Simulation summary

Calculations on a Zn atom (neighbours O at 1.96, 2.04 and 2.35 Å; H at 1.60 Å; nearest metal Ga at 2.64 Å; 1.6 Å from the defect) at an O vacancy holding one H (charge -1; as H on metal; the missing O was bonded to 1 Ga and 3 Zn; nearest metals Ga at 1.5 Å, Zn at 1.7 Å, Zn at 1.8 Å, Zn at 2.0 Å and Ga at 3.3 Å) in gallium zinc oxide (amorphous, 1 Ga per 1 Zn) with DFT (r2SCAN) (remark: such values missed their lab check; a learned potential made the glass; metals trap two of the electrons, and in HSE06 such forms are almost never as stable as charge +1) yield a ⁶⁷Zn C_Q of -27.3 MHz and an electric field gradient asymmetry parameter of 0.71.
With optB88-vdW//rev-vdW-DF2, we obtain for CH3NH* → CH3* + NH* on Si-terminated CoSi2(111) (remark: the same calculation in rev-vdW-DF2 missed its lab check) a reaction barrier measured from the adsorbed reactant of 2.38 eV.
With DFT (LDA), we obtain for MgO in the rock-salt structure with Ba occupying 4 of the 16 Mg sites in the cell (single SQS, zero stress, space group P1, pseudocubic axes with a ≤ b ≤ c) (remark: the same calculation in PBEsol on the r2SCAN+rVV10 structure missed its lab check; the rock-salt cell is probably only metastable; the rock-salt cell is partly reconstructed) an optical relative permittivity parallel to a of 3.73, a high-frequency relative permittivity ε∞ in the b direction of 3.82 and an ε∞ along c of 3.72.
With ωB97M(2)//PBE0-D3(BJ), we obtain for the gas-phase reaction Al(C2H5)Cl2 → Al(CH2)Cl2 + CH3 (remark: not checked against measurements) a heat of reaction, ΔH, at 298 K of 354.7 kJ mol⁻¹.
Calculations on an F atom (bonded to Hf; accepting an H bond from O; one of 3 alike) of intact adsorbed HfF4 on OH/4H-SiC(0001) (1 OH on every top-layer Si) (1.02 nm⁻² coverage) with r2SCAN ΔSCF on r2SCAN+rVV10 geometries (remark: its lab check passed, but had no case like this; an idealized termination) yield a binding energy Eb of the fluorine 1s level with respect to the vacuum level of the surface without adsorbates (calibrated to one measured line) of 689.19 eV.
With HSE06 on r2SCAN geometries, we obtain for an H atom (neighbours In at 1.92 Å (which has 5 O), In at 1.98 Å (5 O); nearest O at 2.46 and 2.51 Å) at interstitial H (charge -1; as H on metal; nearest metals In at 1.9 Å, In at 2.0 Å, Ga at 2.8 Å, Ga at 3.0 Å and In at 3.1 Å) in a-InGaZnO (In:Ga:Zn = 10:1:1) (remark: such values missed their lab check, which had only other elements; a learned potential made the glass; usually not the lowest form at this charge) a ²H C_Q of 0.032 MHz and an electric field gradient asymmetry parameter of 0.86.
Calculations on the gas-phase protolysis MoOCl4 + HI → MoOCl3I + HCl with transition-state theory with Eckart tunneling on ωB97M-V//ωB97X-D3(BJ) (remark: this method missed its lab check on rates) yield a decadic logarithm of the fraction of reactive collisions in the infinite-pressure limit at 100 °C of -11.9, a decadic logarithm of the fraction of reactive collisions in the infinite-pressure limit at 200 °C of -10.2, a decadic logarithm of the fraction of reactive collisions in the infinite-pressure limit at 300 °C of -9.0 and a decadic logarithm of the fraction of reactive collisions in the infinite-pressure limit at 400 °C of -8.2.
Calculations on the gas-phase dissociative ionization e⁻ + Ta(NtBu)Cl → Ta(NtBu) + Cl⁺ + 2 e⁻ with B2GP-PLYP-D3(BJ)//ωB97X-D3(BJ) (remark: not checked against measurements) yield a 0 K thermochemical threshold energy of 17.40 eV.
With r2SCAN on HSE06 geometries, we obtain for a pair made of interstitial F and interstitial H in m-hafnium oxide (charge +1, spin 1/2, about C1 symmetry, nucleus: Hf with 7 O at 2.05 to 2.32 Å and 1 F at 2.22 Å, 2.21 Å from the atom with the most spin) (remark: the isotropic part lacks core polarization) an isotropic hyperfine coupling constant of ¹⁷⁷Hf of -8.75 MHz and a ¹⁷⁷Hf dipolar HFC A_dip (A∥ = A_iso + 2A_dip) of 0.91 MHz.
Calculations on the reaction ZrCl2(NH2)2(g) → ZrCl(NH2)2(g) + Cl(g) with ωB97M-V//ωB97X-D3(BJ) (remark: not checked against measurements) yield a BDE at 0 K of 5.09 eV.
With DFT (r2SCAN), we obtain for Nb7Ru6B8 (space group No. 175) (r2SCAN-relaxed structure) a vF (Fermi-surface average) of 2.94 ×10⁵ m/s.
Calculations on ZrI4 adsorbed on α-cristobalite SiO2(101) with 4.9 single silanols per nm² (coverage 0.61 per nm², intact) with HSE06-D3//r2SCAN+rVV10 (remark: the same calculation in r2SCAN+rVV10 missed its lab check) yield an Ead (negative values indicate attraction to the surface) of -1.30 eV.
With r2SCAN on r2SCAN+rVV10 geometries, we obtain for a Pca2_1 ZrO2 (111) slab in vacuum (5 cation layers) (c-axis polarization, 46 Å² cell, 4 H2O added to each surface, 1 H⁺ relocated from the positively poled to the negatively poled surface) (remark: not checked against measurements) a surface formation energy (mean of both faces, relative to the crystal and free H2O at 0 K) of -0.34 J/m², an E_rel w.r.t. monoclinic P21/c bulk and H2O(g) at 0 K of -46.6 meV per cation, an E(parent bulk) − E(monoclinic P21/c bulk) of 50.0 meV per cation and an energy change per cell on H2O uptake, relative to the bare film (negative if favourable) of -9.634 eV.
Calculations on the reaction Ta(NMe2)5 → Ta(NMe2)4* + NMe2* (Ta(NMe2)5 = pentakis(dimethylamido)tantalum) at a full inhibitor layer of aniline (bound by aniline → C6H6N* + ½ H2; 1.9 per nm²), less one molecule per cell, on bare Ru(0001) (1.57 nm² cell) with rev-vdW-DF2//r2SCAN+rVV10 (remark: not checked against measurements) yield an energy of the adsorbed products relative to the separated reactants of -1.12 eV.
With B2GP-PLYP-D3(BJ)//ωB97X-D3(BJ), we obtain for gaseous MnS⁺ (quintet, cation of: manganese monosulfide) a spin-state electronic energy gap (septet minus quintet) of 0.27 eV.
With B2GP-PLYP-D3(BJ)//ωB97X-D3(BJ), we obtain for the gas-phase ion-pair formation e⁻ + ZrOBr2 → ZrBr2⁺ + O⁻ + e⁻ (remark: not checked against measurements) a 0 K thermochemical threshold energy of 13.46 eV.